First-principles data

Formula, Symmetry, Case, Theory, Remark, "ΔE (true interstitial − most stable form, on a host atom's site) [eV]"
NTa, "P-6m2, No. 187", Pt diffusing interstitially, r2SCAN, not checked against measurements, 1.37